compound; space group; system; theory; quadrupole coupling eQVzz/h of ⁶⁹Ga [MHz]; net spin on the atom (in its Voronoi cell) [electrons]
wurtzite gallium(III) nitride; P63mc; nitrogen–gallium divacancy, charge -1, spin 1/2, about C1 symmetry, nucleus: Ga with 4 N at 1.85 to 1.98 Å, 3.87 Å from the atom with the most spin; DD-PBE0 on HSE06 geometries; -27.9; -0.001
monoclinic gallia; -; Ga-site vacancy, charge -1, spin 1, on the Ga site with 4 O at a mean 1.84 Å, about C2h symmetry, nucleus: Ga with 4 O at 1.82 to 1.86 Å, 4.28 Å from the atom with the most spin, mean of 2 alike; PBEsol on HSE06 geometries; 15.0; 0.000